Calculated properties

1. Nb3B4 in C2/m, No. 12, Hf_Nb center (7-fold site), 1 in 15: GGA-PBEsol density of states within about 0.4 eV of the Fermi level 0.283 states/eV per atom
2. Ti7As2S2 in Imm2, neutral Ti vacancy (3-fold site), 33-atom cell: GGA-PBEsol density of states within about 0.4 eV of the Fermi level 0.754 states/eV per atom
3. Cu2ZnAlSe4 in I-42m, No. 121, neutral V_Zn center, 32-atom cell: HISS density of states within about 0.4 eV of the Fermi level 0.459 states/eV per atom
4. TiCr in P63/mmc, No. 194, vanadium substituting for chromium, 1 in 18: r²SCAN density of states within about 0.4 eV of the Fermi level 1.327 states/eV per atom
5. Ti4NbAl11 in P4mm: DFT-LDA density of states within about 0.4 eV of the Fermi level 0.444 states/eV per atom
6. TiCu3Al2 in P63/mmc, No. 194: r2SCAN+rVV10 density of states within about 0.4 eV of the Fermi level 0.435 states/eV per atom
7. WSi4C5 in R3m, No. 160, Nb_W center, 1 in 4: vdW-DF-cx density of states within about 0.4 eV of the Fermi level 0.216 states/eV per atom
8. Mn3Fe3Ge2 in P-6m2, No. 187: HISS (remark: doubtful: the cells may be in different spin or electronic states, so their differences needn't come from the stated change) density of states within about 0.4 eV of the Fermi level 0.248 states/eV per atom, spin polarisation near the Fermi level -3.55 %, largest spin moment on one atom 4.010 μB
9. L12 TaRh3 in Pm-3m, Ru substituting for Ta, 1 in 8: r2SCAN+SOC density of states within about 0.4 eV of the Fermi level 0.721 states/eV per atom
10. ZrNi2Si2 in I4/mmm, No. 139, Co_Si center, 1 in 10: BEEF-vdW density of states within about 0.4 eV of the Fermi level 0.688 states/eV per atom
11. Ti3Ru2Sn3 in P-62m, No. 189, neutral Ru_Ti center, 24-atom cell: HSE density of states within about 0.4 eV of the Fermi level 0.411 states/eV per atom
12. HfV6Ga6 in Immm, No. 71, neutral Hf_V center (site 2 of 2), 26-atom cell: rev-vdW-DF2 density of states within about 0.4 eV of the Fermi level 0.835 states/eV per atom